Within MS0, Bi$_4$Ga$_8$As$_3$Sb (P3m1, no. 156) (remark: doubtful: it includes the strain energy of another functional's geometry) is found to have a formation energy of -0.06 eV/atom. Ge$_7$C (Pmm2, no. 25) (+1% isotropic strain within the (010) plane) was studied in optB88-vdW, where its density of states within about 0.2 eV of the Fermi level equals 0.068 states/eV per atom. Within TASK, MoZr$_3$C$_4$ (I4/mmm, no. 139) is found to have a density of states within about 0.2 eV of the Fermi level of 0.331 states/eV per atom. Al$_4$CoTa$_2$ (Cm, no. 8) was studied in HSE12s, where its magnetic moment equals 0.27 μB/atom. W$_3$Ag (Fm$\bar{3}$m, no. 225) was studied in PBEsol, where its density equals 17.17 g/cm³, its mean distance to the nearest neighbour equals 2.746 Å, its lattice constant a equals 6.341 Å and its mean distance from the Ag site to its 8 nearest neighbours equals 2.746 Å. Within vdW-DF-cx, Sr2CdZnO2Te2 (P3m1) is found to have a computed band gap of 1.29 eV. Within PBEsol, La$_5$As$_4$P (R$\bar{3}$m, no. 166) is found to have a volume of 28.1 Å³/atom. ZnPbSSe (R3m, no. 160) (at 1 gigapascals) was studied in r²SCAN+rVV10, where its electron effective mass equals 0.63 m_e. Within PBEsol, TiHf$_3$Ba$_4$O$_{11}$ (P4mm, no. 99) is found to have a bulk modulus of 150 GPa. Y2Mn2Ga2B (C2/m) (-1% biaxial strain in the (100) plane) was studied in PBEsol, where its density of states within about 0.2 eV of the Fermi level equals 0.587 states/eV per atom, its energy relative to the unstrained cell equals 2.177 meV/atom and its mean in-plane stress, positive in tension equals -2.202 GPa. Within r2SCAN, Ge$_2$TiSiO$_8$ (Pmmm, no. 47) is found to have a bulk modulus of 259 GPa. Within MS0, Ti$_4$B$_2$SnPb (P2/m, no. 10) is found to have a density of states within about 0.2 eV of the Fermi level of 0.325 states/eV per atom. CrLaS$_3$ (R$\bar{3}$, no. 148) was studied in LDA (remark: doubtful: it includes the strain energy of another functional's geometry), where its formation energy equals -1.45 eV/atom. Ti$_3$WHfC$_5$ (R3m, no. 160) (at 2 gigapascals) was studied in r2SCAN, where its lattice constant a equals 3.103 Å, its lattice constant c equals 38.05 Å, its density equals 8.887 g/cm³, its mean distance to the nearest neighbour equals 2.182 Å, its shortest distance from Hf to its first shell of neighbours equals 2.252 Å and its longest distance from Hf to its first shell of neighbours equals 2.264 Å. Within r²SCAN+D3(BJ), InCuI$_4$ (C2/m, no. 12) (at 2 gigapascals) is found to have a longest distance from Cu to its first shell of neighbours of 2.835 Å and a change in volume of -7.764 %. CuC$_2$N$_3$ (Cmcm, no. 63) was studied in MACE-MPA-0+D3(BJ) (machine-learned potential) (remark: doubtful: it relaxed to a cell whose proportions differ from the given one's by over 8%), where its volume equals 12.8 Å³/atom. Within r2SCAN, TaMoCo3Al3 (Pmm2) is found to have a density of states within about 0.2 eV of the Fermi level of 0.474 states/eV per atom, a spin polarisation near the Fermi level of 11.82 % and a largest spin moment on one atom of 1.890 μB. Within HSE06+D3(BJ), C3H5I5NNb (Pna21) is found to have a volume of 22.6 Å³/atom. W$_2$Ta$_{12}$TiZr (Fm$\bar{3}$, no. 202) (under uniaxial strain of +3% in the [110] direction, other dimensions fixed) was studied in EAM (force field), where its energy relative to the unstrained cell equals 11.98 meV/atom and its uniaxial stress, positive in tension equals 6.857 GPa. Within PET-OMAD-S (machine-learned potential), Sr$_2$Ge$_3$Se$_8$ (C2/m, no. 12) (at 4 gigapascals) is found to have a volume of 24.2 Å³/atom. Within PBEsol, Ba4PbO5 (I4/m) is found to have a lowest optical phonon at the zone centre (negative if imaginary) of -218.5 cm⁻¹, a mean electronic relative permittivity of 5.289, a long-wavelength refractive index (mean over directions) of 2.300 and a birefringence (extraordinary less ordinary index) of 0.148. Within r2SCAN, Al4Zr3C6 (R-3m) is found to have a formation energy of -0.65 eV/atom. W$_2$TiZrC$_3$ (Cm, no. 8) was studied in r2SCAN, where its mean distance from the Zr site to its 5 nearest neighbours equals 2.290 Å. SiC2O4 (C2/c) was studied in HSE06, where its computed smallest direct gap equals 2.861 eV.